Within r²SCAN+rVV10//rev-vdW-DF2, the reaction RuO(PhEt)* → RuO* + PhEt* on Ru(10-15) (PhEt: ethylbenzene) (remark: this method puts whole depositions too far uphill) is found to have a reaction energy at infinite separation of the adsorbed species of -0.44 eV. Within r²SCAN+rVV10, the reaction O-H* + RuCpEt(CO)2 → O-Ru(C5H5)(CO)2* + C2H6 (RuCpEt(CO)2 = dicarbonyl(cyclopentadienyl)(ethyl)ruthenium) on methylated amorphous SiO2 (a model of SiOCH), with 2.8 Si-CH3 and 1.4 OH per nm² (1.45 nm² cell) (remark: not checked against measurements; one patch of a glass that a learned potential made; the slab may have a lower form) is found to have a reaction energy from the separated reactants to the adsorbed products of -0.82 eV, a net reaction energy with reactants and products at infinite separation of -0.51 eV and a ΔE_des (gaseous product) of 0.31 eV. the rearrangement of a ring-shaped C5 cluster adsorbed on Mo(110) into adsorbed CCCCC (ring-C5: a ring of bare carbon atoms) was studied in r²SCAN+rVV10//rev-vdW-DF2 (remark: not checked against measurements), where its reaction energy at infinite separation of the adsorbed species equals -1.44 eV. The etch step (*Si)2(*SiH)SiF + HF(g) + H2O(g) → (*Si)2SiF2 + *SiH2 + H2O(g) (HF breaking the Si-Si dimer bond, with H2O as the proton's relay; doped with As; As in place of a subsurface Si, two bonds from the site) on hydrogen-passivated Si(100)-2×1 surface with one hydrogen atom on each dimer atom (A_cell = 1.18 nm²) was studied in r²SCAN+rVV10 (remark: not checked against measurements; a state is metallic, and so sensitive to the k-mesh; for very heavy doping, and the dopant's effect is uncertain by about 0.1 eV), where its reaction energy ΔEr (free reactants → free products) equals -1.46 eV, its E(adsorbed products) − E(separated reactants) equals -1.69 eV and its E_des of the gaseous product equals 0.23 eV. The reaction [C2H5O]* + MoCl5 → Cl* + [C2H5O]MoCl4* at a full inhibitor layer of ethanol (bound by EtOH → C2H5O* + ½ H2; 6.7 per nm²), less one molecule per cell, on bare W(110) (1.48 nm² cell) was studied in r²SCAN+rVV10 (remark: not checked against measurements; the reference layer relaxed to a lower form), where its reaction energy from the separated reactants to the adsorbed products equals -3.78 eV. The ligand transfer F* + CCl4 → Cl* + CFCl3, which hands Cl to a top Ga atom (originally bonded to 3 F and 2 O) on (010) surface of fluorinated β-Ga2O3, 11.6 F atoms/nm² (1.37 nm² slab cell) was studied in r²SCAN+rVV10 (remark: not checked against measurements; the ligand ends on another atom; the surface is metastable, as it has a lower form), where its reaction energy ΔE = E(separated products) − E(separated reactants) equals -0.59 eV. Within rev-vdW-DF2, the reaction CCHCH2CCCHCHC* → CHCCCH2CHC* + CHC* on Rh(211) (remark: not checked against measurements) is found to have a reaction energy at infinite separation of the adsorbed species of -0.33 eV. Within PBE0-D3(BJ) on r²SCAN+rVV10 geometries, the reaction B-N + H2 → B-H + H-N of one molecule with one B-N bond in amorphous SiBCN containing 8 atomic percent hydrogen (modeled as Si28B24N54C8H10) (at one 1.4 Å bond picked as typical, with the attacked B bonded to 2 N and 1 C, and the leaving N to 1 H, 1 B and 1 Si at angles of 120° and 123° to the bond) (remark: the same calculation in r2SCAN+rVV10 missed its lab check on reaction energies; the glass is a bond-switching model; this glass's gap and easiest reactions may be those of defects; the attacked bond doesn't fully break) is found to have a ΔEr with respect to the isolated gas molecule and the empty glass host (exothermic if < 0) of 0.47 eV. Ta(CH3)* dissociation to Ta* + CH3* over Si-terminated TaSi2(10-12) was studied in RPBE//rev-vdW-DF2 (remark: this method puts whole depositions too far uphill), where its reaction energy at infinite separation of the adsorbed species equals 0.67 eV. Within rev-vdW-DF2, Si* + MoO2Cl2* → SiCl* + MoO2Cl* on Si-terminated tetragonal MoSi2(112) (remark: this method puts whole depositions too far uphill; the surface itself rearranges) is found to have a reaction energy at infinite separation of the adsorbed species of -0.47 eV. Within ωB97M-V//r²SCAN+rVV10, the reaction O-H* + MoO2(acac)2 → O-MoO(OH)(acac)2* (MoO2(acac)2 = bis(acetylacetonato)dioxomolybdenum) on OH-terminated amorphous TiO2 (4.1 OH nm⁻²) (in-plane cell area 1.46 nm²) (remark: not checked against measurements; one patch of a glass that a learned potential made) is found to have a reaction energy from the separated reactants to the adsorbed products of -1.03 eV. Within r²SCAN+rVV10, the etch step (*N)2SiF2 + MeOH(g) → (*N)SiF2(OCH3) + *NH (MeOH breaking the Si-N back bond; once the site has reacted with 1 HF; the site also has a dative bond to *NH2) on β-Si3N4(0001) with 6.0 NH2 and 6.0 NH per nm² (1.50 nm² cell) (remark: not checked against measurements; other bonds change too) is found to have a reaction energy ΔEr (product relative to isolated reactants) of -1.16 eV and a net energy change from non-interacting reactants to product at the preferred site among those tested of -1.16 eV. CH2(a) → CH(a) + H(a) on IrAl(110)-Al/Ir was studied in optB88-vdW//rev-vdW-DF2 (remark: not checked against measurements), where its reaction energy at infinite separation of the adsorbed species equals -0.09 eV. Within optB88-vdW//r²SCAN+rVV10, the reaction Ru(tmm)(CO)3 → Ru(tmm)(CO)2* + CO* (Ru(tmm)(CO)3 = tricarbonyl(trimethylenemethane)ruthenium) at a full inhibitor layer of thiophene (bound by thiophene → C4H3S* + ½ H2; 3.9 per nm²) on TiN(100) (clean surface) (in-plane cell area 1.78 nm²) (remark: not checked against measurements; other bonds change too) is found to have a reaction energy from the separated reactants to the adsorbed products of 0.68 eV. c-[C(CHCH2)CHCHCHCH]* + O* → c-[C(CHCH)CHCHCHCH]* + OH* on Co(0001) was studied in r²SCAN+rVV10//rev-vdW-DF2 (remark: not checked against measurements), where its reaction energy at infinite separation of the adsorbed species equals 0.02 eV. The reaction [C2H3O2]* + Hf(OtBu)4 → OtBu* + [C2H3O2]Hf(OtBu)3* (Hf(OtBu)4 = tetrakis(tert-butoxo)hafnium) at a full inhibitor layer of acetic acid (bound by AcOH + OH* → C2H3O2* + H2O; 6.7 per nm²) on amorphous HfO2 with 6.7 OH per nm² (1.19 nm² cell) was studied in optB88-vdW//r²SCAN+rVV10 (remark: not checked against measurements; one patch of a glass that a learned potential made; other bonds change too), where its reaction energy from the separated reactants to the adsorbed products equals 0.39 eV.